* In2 Mg1 Se4 (Fd-3m): DD-RSH-CAM with spin-orbit coupling calculated difference between the lowest direct and fundamental band gaps (E<sub>dir</sub> − E<sub>g</sub>) in DD-RSH-CAM 0.00 eV
* Al3 B8 Nb1 (P6/mmm): GGA-PBEsol volume 8.6 A^3/atom
* Ag1 In1 Te1 (Pnma): r²SCAN volume 27.9 A^3/atom
* Ag1 F5 Sn1 (I-4): r2SCAN+rVV10 calculated Kane energy E<sub>P</sub> of the lowest direct interband transition 0.06 eV
* H1 S1 Tl1 (P2<sub>1</sub>/m): r2SCAN+rVV10 net magnetic moment μ 0.00 μ_B/atom
* O2 Se1 (Ama2): HSE06 calculated direct band gap 5.57 eV
* B2 Mo1 Ta1 (Amm2): r2SCANh formation enthalpy -0.74 eV per atom
* Ge1 Li2 S4 Sn1 (Cm): GGA-PBEsol formation enthalpy -0.79 eV per atom
* Ba3 In2 O6 (I4/mmm): HSE06 net magnetic moment μ 0.00 μ_B/atom
* Ca1 Pd1 Sb1 (Pnma): GGA-PBE volume 23.1 A^3/atom
* Rb2TaO3(OH) (Cm): r²SCAN ε<sub>∞</sub> (r2SCAN) 3.44
* Na1 Tl4 (C2/m): r²SCAN energy above the convex hull of competing phases 17 meV atom⁻¹, density of states at the Fermi energy 0.44 per eV per atom
* TaO2(OCN) (Pc): rev-vdW-DF2 volume 15.0 A^3/atom
* CeCl2F6 (Cm): r²SCAN calculated direct band gap 0.94 eV
* Bi1 Rb1 Sr1 (P6<sub>3</sub>/mmc): HSE06 calculated electronic band gap 0.38 eV
* β-Tl<sub>2</sub>TeO<sub>3</sub>: r2SCAN+rVV10 calculated electronic band gap 2.59 eV